r2SCAN+U, with HSE06's ε∞ run on MnFeGaO4 [Imma] finished: max. Gamma-point phonon frequency (incl. LO/TO splitting) = 666 cm-1, greatest of the three principal refractive indices = 2.14
HSE06, on the structure from r2SCAN+rVV10, of the electrons alone, at long wavelengths run on Gd3FeO6 [Cmc2_1, #36] finished: birefringence magnitude = 0.046, optical index n = 2.020
r2SCAN+rVV10 run on defect chalcopyrite CdAl2Te4 [I-4, #82] finished: cell volume per atom = 32.3 A^3/atom
r2SCAN's bands fitted to HSE06's (with spin-orbit coupling) run on pyrite-type CdSe2, temperature: 600, bands: hse06, carriers: holes, doping: 19 finished: Eg used (HSE06+SOC) = 1.47 eV
r2SCAN run on Ni2SbTe [P-6m2, #187], temperature: 300 finished: four-phonon scattering fraction for heat-carrying modes at 300 K from the Boltzmann transport equation with r2SCAN = 11.3 %, thermal-conductivity-weighted median phonon mean free path at 300 K from r2SCAN BTE calculations = 9.5 nm
at 0 K, r2SCAN run on Ga2TeSe2 [I41md] finished: maximum clamped Pockels coefficient r^S = 1.79 pm/V, maximum ratio of clamped n³r to the dielectric constant in the field direction = 3.40 pm/V, constant-strain EO figure of merit n³r in the most favorable direction = 26.1 pm/V
r2SCAN run on Nb5Bi [P4_2/mmc, #131] finished: second-highest principal plasma energy divided by the highest = 0.79, planar-surface αs = 37 %, light transmittance τv of a layer of thickness 10 nm under daylight illumination = 17 %, plasmonic FOM (−Re ε/Im ε) at 633 nm = 0.12, optical reflectivity at a wavelength of 633 nm = 62 %, absolute reflectance anisotropy between polarizations at 633 nm = 2 points
HSE06 run on PdAg2S [Cmcm, #63] finished: cell volume per atom = 17.6 A^3/atom
r2SCAN run on (10-1)-oriented In2HfS3 surface [P2_1/m, #11] finished: ionisation energy = 4.94 eV
r2SCAN+rVV10 run on zinc-blende BePo [F-43m] finished: ρ_calc = 7.25 g/cm3, energy above the lowest-energy combination of other phases = -105 meV/atom, atomization energy per atom = 3.28 eV per atom [observed: density = 7.3 g/cm³ (sphalerite)]
r2SCAN run on ErBiO3 [R3c] finished: lattice contribution to the thermal conductivity along a at 300 K (Boltzmann transport, r2SCAN functional) = 3.44 W/m-K, lattice thermal conductivity along the b axis at 300 K (BTE, r2SCAN) = 3.44 W/m-K, κL along c at 300 K (r2SCAN-BTE) = 3.49 W/m-K, thermal-conductivity-weighted median phonon mean free path at 300 K from r2SCAN BTE calculations = 30.3 nm, isotopically pure average lattice thermal conductivity at 300 K (r2SCAN, BTE) = 3.46 W/m-K, four-phonon scattering fraction for heat-carrying modes at 300 K from the Boltzmann transport equation with r2SCAN = 13.2 %
HSEsol run on CsErZnTe3 [Cmcm] finished: static dielectric constant = 11.5